Computed values

With r2SCAN meta-GGA, we obtain for antiperovskite SnY3C (remark: doubtful: two programs disagree under PBEsol) an EPC constant λ of 0.268.

Calculations on CaRhAs [P-6m2] with PBEsol+DMFT yield a computed bandgap of 0.0 eV.

Calculations on tetragonal RbAgGe2 [P4/mmm] with r2SCAN meta-GGA yield a mass density of 2.902 g/cm³, an average nearest-neighbor distance ⟨d_NN⟩ of 2.651 Å, a lattice constant a of 5.255 Å, a c-axis lattice parameter of 7.017 Å and a mean first-shell distance at the Ge site of 2.151 Å.

With DFT (PBEsol), we obtain for Sc3TiCu4 [P4/mmm] a lowest optical phonon frequency at Γ (imaginary shown as negative) of 72.79 cm-1.

Calculations on monoclinic ordered Mg0.5Cd0.25Zn0.25Se0.5S0.5 [C2] with TASK yield an electron band mass of 0.26 m_0.

Calculations on tetragonal cadmium silicon diarsenide [P-4m2] with DFT (PBEsol) yield a DOS near E_F (about ±0.2 eV) of 0.121 states/eV per atom, a Voigt–Reuss–Hill shear modulus of 25.19 GPa, a VRH Young's modulus of 66.94 GPa, a C11 of 98.03 GPa, a C12 of 40.67 GPa and a C13 of 51.93 GPa.

Calculations on tetragonal hafnium germanate [I4_1/amd] with r2SCAN meta-GGA yield a mass density of 7.515 g/cm³, an average nearest-neighbor distance ⟨d_NN⟩ of 1.804 Å, a lattice constant a of 6.671 Å, a c-axis lattice parameter of 6.258 Å and an average bond length from Hf to its 8 closest atoms of 2.202 Å.

With r2SCAN meta-GGA, we obtain for rhombohedral In2Ga3NAs4 [R3m] a mean atomic volume of 22 Å^3/atom.